Simulation summary

scalar-relativistic LDA run on an isolated pair of neutral Ga atoms, lowest electronic state found, relative to the separate atoms (remark: not checked against measurements) finished: interaction potential at an internuclear distance of 1.2 Å = 37.87 eV, interaction potential at an internuclear distance of 1.3 Å = 23.62 eV, interaction potential at an internuclear distance of 1.4 Å = 14.58 eV, interaction potential at an internuclear distance of 1.5 Å = 8.708 eV, interaction potential at an internuclear distance of 1.6 Å = 4.847 eV, interaction potential at an internuclear distance of 1.8 Å = 0.610 eV
scalar-relativistic ωB97M-V run on Be + Au system (two neutral atoms in free space), lowest-energy electronic solution found, vs. two non-interacting atoms (remark: not checked against measurements) finished: interaction potential at an internuclear distance of 0.45 Å = 702.1 eV, interaction potential at an internuclear distance of 0.5 Å = 515.6 eV, interaction potential at an internuclear distance of 0.6 Å = 294.9 eV, interaction potential at an internuclear distance of 0.7 Å = 177.3 eV, interaction potential at an internuclear distance of 0.8 Å = 109.0 eV, interaction potential at an internuclear distance of 0.9 Å = 66.56 eV
scalar-relativistic MP2 run on an isolated pair of neutral Cr and Os atoms, lowest electronic state found, relative to the separate atoms (remark: not checked against measurements) finished: interaction potential at an internuclear distance of 0.4 Å = 4556.9 eV, interaction potential at an internuclear distance of 0.45 Å = 3179.1 eV, interaction potential at an internuclear distance of 0.5 Å = 2279.9 eV, interaction potential at an internuclear distance of 0.6 Å = 1238.6 eV, interaction potential at an internuclear distance of 0.7 Å = 682.5 eV, interaction potential at an internuclear distance of 0.8 Å = 380.2 eV
scalar-relativistic MP2 run on an isolated pair of neutral N and Tc atoms, lowest electronic state found, relative to the separate atoms (remark: not checked against measurements) finished: interaction potential at an internuclear distance of 1.3 Å = -1.239 eV, interaction potential at an internuclear distance of 1.4 Å = -4.231 eV